PET-MAD run on TaPd5Te2 (001) [No. 139] finished: adsorption energy of intact H2S from a machine-learned potential, with geometries optimized by the same potential = -0.12 eV